Computed values

Compound & Symmetry & Functional & Remark & Electron effective mass m* [m0] \\
\hline
TlY2RbS4 & P-6m2 & SCAN+rVV10 & doubtful & 0.83 \\
ordered Mg0.25Zn0.5Cd0.25S0.5Se0.5 & Pm & DFT (r2SCAN) & - & 0.17 \\
LiLuRuH6 & F-43m & HLE16 & - & 0.65 \\
Mg6Se4TeS & Cm & DFT (r2SCAN) & - & 0.23 \\
MgHg2ZnSeTe3 & Cm & HISS & - & 0.10 \\
Mg4KSb3 & P4/mmm & MS0 & - & 0.40 \\
SrMg2PAs & P3m1 & TASK & - & 0.41 \\
Mg2GeS4 & I-42m & vdW-DF-cx & - & 0.78 \\
Al2B3N4P & Imm2 & hybrid DFT (HSE06) & - & 0.49 \\
half-Heusler NbFeBi & F-43m & DFT (r2SCAN) & - & 0.35 \\
HgPdTl2Cl6 & C2/m & DFT (LDA) & doubtful & 0.74 \\
rubidium tellurate & I4/mmm & hybrid DFT (HSE06) & - & 0.65 \\
InSbS3 & Cmc21 & rev-vdW-DF2 & - & 0.35 \\
CsRbTlInTe2 & Pm & DFT (r2SCAN) & doubtful: two programs disagree under PBEsol & 0.56 \\
K2CaCdSb2 & P-4m2 & DFT (r2SCAN) & - & 0.14 \\
InCuCl4 & I-4 & r²SCAN+D3(BJ)+SOC & - & 0.48 \\
SnCdPb3S5 & R3m & r²SCAN+rVV10 & doubtful & 0.27 \\
ordered Sc0.8Ga0.2N & Immm & DFT (LDA) & doubtful: the gap is so narrow that the bands may be inverted & 0.27 \\
Sr2Zn3CdO6 & C2 & TASK & - & 0.33 \\
GaSc4YN6 & P-3m1 & DFT (r2SCAN) & - & 0.32 \\
Cu2ZnGeS3Te & Cm & HISS+SOC & doubtful & 0.20 \\
ordered Ge0.8Sn0.2Te & R-3m & HLE17 & doubtful & 0.09 \\
Al2GaBN4 & R3m & optB86b-vdW & - & 0.41 \\
TlNaO2 & R3m & DFT (r2SCAN) & - & 0.26 \\
RuZrLiAs & F-43m & SCAN+rVV10 & - & 0.29 \\
Cu2CdSiS3Se & Cm & BLYP+U & - & 0.15 \\
VLuBa2O6 & Fm-3m & DFT-PBEsol & - & 0.82 \\
Na2AcYSe4 & P2/m & optB86b-vdW & doubtful & 0.52 \\
ordered ZrS0.5Se1.5 & P-3m1 & rVV10 & - & 0.46 \\
PbGa2MgN4 & I-42m & WC & - & 0.08 \\
Ca2SbI & R-3m & WC & - & 0.41 \\
FrCs2I3Cl6 & C2/m & DFT (r2SCAN) & - & 1.02 \\